Simulation summary

Formula  Symmetry  Case  Functional  Remark  Total magnesium spin population [electrons]  Total oxygen spin population [electrons]  Total zinc spin population [electrons]
MgO  Fm-3m  Zn on Mg's site, charge +1, spin 1/2, about D2h symmetry  PBEsol on HSE06 geometries  not a gapped ground state in this method  0.00  0.89  0.11